{"compound": "Mg₂RhIn₅", "space_group": "P4/mmm", "method": "DFT (r2SCAN)", "ρ_calc [g/cm3]": 6.84, "formation energy with respect to competing phases [meV atom⁻¹]": 111, "cohesive energy [eV/atom]": 2.77, "DOS at the Fermi level [per eV per atom]": 0.43}
{"compound": "IrCuB", "space_group": "Fdd2", "system": "(110) facet", "method": "the study of adsorption in HSE06+D4 (starting from r²SCAN's structures)", "ΔE_ads of H (HSE06-D4) [eV]": -0.68, "ΔE_ads of S (HSE06-D4) [eV]": -1.75, "ΔE_H* − ΔE_S* at the HSE06-D4 level [eV]": 1.07}
{"compound": "Cu23Ag24P", "space_group": "P4mm", "system": "no spin", "method": "DFT (r2SCAN)", "formation energy per atom [eV/atom]": 0.04}
{"compound": "Mn4Fe3Al", "space_group": "P4mm", "method": "DFT (r2SCAN)", "calculated VBM–CBM gap [eV]": 0.00}
{"compound": "Ag₂SnSeS₂", "space_group": "Cmc2₁", "system": "(100) facet", "method": "DFT (r2SCAN)", "surface energy σ [J/m²]": 0.19}
{"compound": "silicon(IV) sulfide", "space_group": "P2₁/c", "method": "GW (G0W0 from r²SCAN)", "calculated VBM–CBM gap [eV]": 4.87}
{"compound": "BiInS", "space_group": "Pnma", "system": "(100) facet", "method": "r²SCAN+rVV10", "ionisation potential from a semi-local functional [eV]": 5.87, "χ (semilocal DFT) [eV]": 5.03}
{"compound": "zinc-blende SnGe", "method": "a learned potential", "energy cost of the most favorable two-atom site exchange from a machine learning interatomic potential, in cells relaxed by that potential and not by DFT [eV]": 0.14, "MLIP energy of the most stable alternative ordering relative to the crystal (smallest cells, or any cell if clearly below the crystal, relaxed with the MLIP but not DFT) [meV atom⁻¹]": 3}
{"compound": "Pb₁₅IrTe₂₄", "space_group": "P1", "method": "r²SCAN+rVV10", "ρ_calc [g/cm3]": 7.92, "formation energy with respect to competing phases [meV atom⁻¹]": 114, "cohesive energy [eV/atom]": 3.14, "DOS at the Fermi level [per eV per atom]": 0.27}
{"compound": "L12 Pd₃Sn", "space_group": "Pm3̄m", "system": "(221) facet", "method": "DFT (r2SCAN)", "surface energy σ [J/m²]": 1.43}
{"compound": "In₁₀Sn₆S₂₁", "space_group": "P1", "method": "DFT (r2SCAN)", "magnetic moment per atom [μ_B/atom]": 0.00}
{"compound": "InNb₃O₉", "space_group": "P2₁", "method": "G0W0 with spin-orbit coupling", "calculated VBM–CBM gap [eV]": 4.40}
{"compound": "NdIn₃Al₈Sb₁₂", "space_group": "P1", "method": "HSEsol", "formation energy per atom [eV/atom]": -0.26}
{"compound": "2H-tungsten(IV) selenide", "method": "r²SCAN+rVV10", "magnetic moment per atom [μ_B/atom]": 0.00}
{"compound": "Be₂Si₂AsP₃", "space_group": "C2", "system": "point defect Nᵢ", "method": "r²SCAN, against HSE06's band edges", "defect donor level below the conduction band edge [eV]": 1.16, "acceptor level above the VBM [eV]": 1.37, "depth of the defect's deepest level from the nearer band edge [eV]": 0.52}
{"compound": "Nb₂InB", "space_group": "P6₃/mmc", "method": "r²SCAN+rVV10", "elongation of the equilibrium crystal shape": 1, "Wulff shape flatness": 1.04, "area fraction of the dominant facet family in the Wulff shape [%]": 38, "weighted surface energy of the Wulff shape [J/m²]": 2.424, "formation energy at a particle size of 5 nm [eV/atom]": -0.162, "sphericity of the equilibrium crystal shape": 0.93}
{"compound": "HoBiTe3", "space_group": "R3m", "system": "(0001) surface", "method": "r²SCAN+rVV10", "surface energy σ [J/m²]": 0.18}
{"compound": "K₂ZnSnSe₄", "space_group": "I4̄2m", "method": "DFT (r2SCAN)", "magnetic moment per atom [μ_B/atom]": 0.00}
{"compound": "FePd₂Se₂", "space_group": "Ibam", "method": "DFT (r2SCAN)", "formation energy per atom [eV/atom]": -0.26}
{"compound": "MoCo2", "space_group": "Cmcm", "method": "DFT (r2SCAN)", "formation energy per atom [eV/atom]": 0.18}
{"compound": "NiIn₂₄Si₁₁S₃₆", "space_group": "P1", "method": "r²SCAN+rVV10", "remark": "the magnetic order is undecided", "magnetic moment per atom [μ_B/atom]": 0.03}
{"compound": "potassium tetratitanate", "space_group": "C2/m", "system": "(100) facet", "method": "r²SCAN+rVV10", "ionization potential [eV]": 4.45}
{"compound": "Nb2P4O15", "space_group": "P21", "system": "(10-2) surface", "method": "DFT (r2SCAN)", "ionization potential [eV]": 9.07}
{"compound": "Li6Nb2O7", "space_group": "P-1", "method": "DFT (r2SCAN)", "compression modulus [GPa]": 103}